Formula; Symmetry; Case; Method; Remark; Result
zinc-blende SiGe; F-43m; C on Si's site next to interstitial H, an ordered alloy, net spin 1 μB at charge 0 and 0 μB at charge -1, in a metastable form at charge -1; HISS + one-dimensional multiphonon theory with HSE06 coupling; "the same atoms are lower as another defect; from an extrapolated curve; other routes probably dominate; such values missed their lab check badly, and real capture can be far faster"; hole capture cross section by direct multiphonon emission at 300 K for the defect in charge state -1 2.3e-24 cm²
the gas-phase dissociation Pt(CO)2(thf) → Pt(CO)(thf) + CO; -; thf: tetrahydrofuran; B2GP-PLYP-D3(BJ)//ωB97X-D3(BJ); not checked against measurements; bond dissociation energy at 0 K 0.83 eV
monoclinic (P21/c) Hf0.5Zr0.5O2 with Si on 3.12% of the cation sites and Ce on 3.12% of the cation sites; -; stress-free, one quasi-random Hf15Zr15SiCeO64 cell; GGA-PBEsol; not checked against measurements; calculated band-gap energy (counting any defect levels) 2.19 eV
wurtzite ZnO; P63mc; Ir on Zn's site, charge +2, spin 1/2, about Cs symmetry, nucleus: Zn with 4 O at 1.94 to 2.01 Å, 3.5 Å from the atom with the most spin, mean of 2 alike; PBEsol on HSE06 geometries; "sensitive to the k-mesh; the isotropic part lacks core polarization"; "⁶⁷Zn isotropic hyperfine interaction A_iso 25.5 MHz; axial hyperfine parameter b(⁶⁷Zn) (where A∥ = a + 2b) 1.89 MHz"